DFT results

DFT (r2SCAN) run on LaBeSi in #194 finished: density ρ = 4.75 g/cm3, decomposition energy ΔE_d (compound minus competing phases) = -16 meV atom⁻¹, atomisation energy per atom = 4.74 eV/atom, DOS(E_F) = 0.48 per eV per atom
DFT (r2SCAN) run on rock-salt NbC in Fm-3m finished: density ρ = 7.74 g/cm3, decomposition energy ΔE_d (compound minus competing phases) = 5 meV atom⁻¹, atomisation energy per atom = 7.66 eV/atom, DOS(E_F) = 0.35 per eV per atom; vs lab value: density 7.82 g/cm³ (cubic, 298 K), cohesive energy 8.31 eV per atom (NaCl type)
r²SCAN+U run on AlCr12Rh7O48 in #1 finished: density ρ = 3.79 g/cm3, decomposition energy ΔE_d (compound minus competing phases) = 35 meV atom⁻¹
DFT (r2SCAN) run on Fe2Co3Al in #123 finished: density ρ = 7.63 g/cm3, decomposition energy ΔE_d (compound minus competing phases) = 20 meV atom⁻¹, atomisation energy per atom = 4.84 eV/atom, DOS(E_F) = 0.18 per eV per atom
r²SCAN+rVV10 run on La3Al2O7 in #139 finished: density ρ = 6.79 g/cm3, decomposition energy ΔE_d (compound minus competing phases) = 57 meV atom⁻¹, atomisation energy per atom = 6.90 eV/atom, DOS(E_F) = 0.19 per eV per atom
r²SCAN+U run on Li4Ag3Fe2Cr3O16 in #160 finished: density ρ = 4.71 g/cm3, decomposition energy ΔE_d (compound minus competing phases) = 89 meV atom⁻¹, DOS(E_F) = 0.06 per eV per atom
r²SCAN+rVV10 run on Cs2NaInBi2 in Ibam finished: density ρ = 5.61 g/cm3, decomposition energy ΔE_d (compound minus competing phases) = -45 meV atom⁻¹, atomisation energy per atom = 2.30 eV/atom
DFT (r2SCAN) run on Sr2Pb in P-62m finished: density ρ = 5.35 g/cm3, decomposition energy ΔE_d (compound minus competing phases) = 35 meV atom⁻¹, atomisation energy per atom = 2.82 eV/atom, DOS(E_F) = 0.01 per eV per atom